Computed values

* the gas-phase ion-pair formation e⁻ + TiCl2Br2 → TiCl2Br⁺ + Br⁻ + e⁻: CCSD(T)//ωB97X-D3(BJ) (remark: not checked against measurements; some of this molecule's thresholds have a large triples correction) E_th (thermochemical, 0 K) 8.78 eV
* the gas-phase dissociative ionization e⁻ + AlCl2(NH3) → AlCl(NH3)⁺ + Cl + 2 e⁻: ωB97M-V//ωB97X-D3(BJ) (remark: not checked against measurements) E_th (thermochemical, 0 K) 10.88 eV
* F⁻ production by DEA to gas-phase PF2 with PF as the neutral fragment: CCSD(T)//ωB97X-D3(BJ) (remark: not checked against measurements) E_th (thermochemical, 0 K) 1.73 eV
* CF3⁻ + CHF2⁺ ion-pair channel of gas-phase C2HF5 under electron impact, parent molecule: pentafluoroethane: r2SCAN-D4//ωB97X-D3(BJ) (remark: not checked against measurements) E_th (thermochemical, 0 K) 11.04 eV
* gas-phase dissociative ionization e⁻ + BMe(NEtMe) → BMe⁺ + NEtMe + 2 e⁻: CCSD(T)//ωB97X-D3(BJ) (remark: not checked against measurements) E_th (thermochemical, 0 K) 12.90 eV
* the gas-phase dissociative ionization e⁻ + MgEt(NH2) → Mg(NH2)⁺ + C2H5 + 2 e⁻: ωB97M-V//ωB97X-D3(BJ) (remark: not checked against measurements) E_th (thermochemical, 0 K) 9.50 eV
* YCl⁻ + Cl dissociation channel of electron attachment to an isolated YCl2 molecule: B2GP-PLYP-D3(BJ)//ωB97X-D3(BJ) (remark: not checked against measurements) E_th (thermochemical, 0 K) 4.47 eV
* gas-phase ion-pair formation e⁻ + ZnCl(hmds) → ZnCl⁻ + hmds⁺ (rearranged) + e⁻, hmds: bis(trimethylsilyl)amido: B2GP-PLYP-D3(BJ)//ωB97X-D3(BJ) (remark: not checked against measurements) E_th (thermochemical, 0 K) 7.48 eV